Calculated properties

Task: estimate the DFT-PBE result for In3Lu in #221.
Answer: crystal density 8.79 g/cc, signed distance to the hull of all other phases (positive above) -45 meV atom⁻¹, cohesive energy 3.10 eV/atom and DOS at the Fermi level 0.52 per eV per atom

Q: What does DFT (r2SCAN) give for Hf2S in #194?
A: The crystal density is 11.15 g/cc, the cohesive energy is 6.44 eV/atom and the DOS at the Fermi level is 0.362 per eV per atom.
Experiment gives it a density of 11 g/cm³ (x-ray).

Task: estimate the DFT (r2SCAN) result for LiMnN in #131.
Answer: crystal density 4.24 g/cc, signed distance to the hull of all other phases (positive above) 105 meV atom⁻¹ and cohesive energy 3.69 eV/atom

Task: estimate the r2SCAN+rVV10 result for BC3Ca2N3 in #1.
Answer: crystal density 2.04 g/cc and cohesive energy 5.75 eV/atom